Computed values

Q: What does r²SCAN+rVV10 give for a nonpolar o-phase (Pbcn) HfO$_2$ (001) film with 5 layers of metal ions and vacuum on both sides (indexed on a 4.9 × 5.7 × 5.2 Å cell, bare) (remark: not checked against measurements; the k-mesh can miss a band edge)?
A: The average ionization potential of the two surfaces is 6.82 eV, the mean electron affinity of the two faces is 2.75 eV and the computed band gap (counting any surface states) is 4.07 eV.

Q: What does r²SCAN+rVV10 give for a free-standing (111) film of 5 cation layers cut from polar orthorhombic (Pca21) ZrO2 (polar axis c, with 2 × (OH⁻ added on the positive face and H⁺ added on the negative face) per 46 Å² cell) (remark: the same calculation in HSE06 missed its lab check; sensitive to the arrangement of H; the k-mesh can miss a band edge)?
A: The bulk-based ionization potential (IP) of the positive polar face is 5.76 eV and the ionisation energy from the bulk band edge (polarisation's negative face) is 5.74 eV.

Q: What does one-shot HSE06 on r²SCAN+rVV10 orbitals and geometries give for a substrate-free Hf$_{0.5}$Zr$_{0.5}$O$_2$ film with a thickness of 8 cation layers, cut parallel to the (110) plane of the polar Pca21 crystal (polar axis c, Hf and Zr in alternate planes, with 3 × (O added as a peroxide) on each face per 37 Å² cell) (remark: not checked against measurements; the k-mesh can miss a band edge)?
A: The depth of the valence band maximum below the higher of the two surface vacuum levels is 8.29 eV, the ionization potential (IP) at the face with the lower vacuum level is 7.88 eV, the E$_{EA}$ on the high-vacuum-level side of the film is 4.23 eV, the E$_{EA}$ on the low-vacuum-level side of the slab is 3.82 eV and the computed band gap (counting any surface states) is 4.06 eV.

Q: What does r²SCAN+rVV10 give for a freestanding anatase-phase (I41/amd) TiO$_2$ nanosheet with (112) faces and 10 cation layers (bare) (remark: the same calculation in HSE06 missed its lab check; the k-mesh can miss a band edge)?
A: The bulk-referenced ionization potential (average of the two surfaces) is 8.17 eV.